At the PBEsol ΔSCF on HSE06 geometries level, an added Sn atom (bonded to 5 O at 1.96 to 2.13 Å; 0.5 Å into the amorphous InGaZnO4 from the interface) at Sn on Ga's site with added H (charge +2; 1.1 Å into the amorphous InGaZnO4 from the interface) in a stack of a-Al$_{2}$O$_{3}$ on a-InGaZnO$_{4}$ (remark: atoms' shifts narrowly missed their lab check; one small model of the interface; includes a wider rearrangement of the stack) shows a Sn 3d5/2 core level to amorphous InGaZnO$_{4}$ VBM energy separation (calibrated to one measured peak) of 485.86 eV. According to r2SCAN ΔSCF on r2SCAN+rVV10 geometries, a Sn atom (bonded to 4 N, and to 2 O of the surface) of intact adsorbed Sn(NMe2)4 on bare (-111) surface of monoclinic HfO$_{2}$ (surface concentration Γ = 0.76 nm⁻²) (remark: its lab check passed, but had no case like this; its calibration, in a metal, may not carry over) has a Sn 3d5/2 binding energy (referenced to the vacuum level of the adsorbate-free surface, calibrated to one measured line) of 491.09 eV.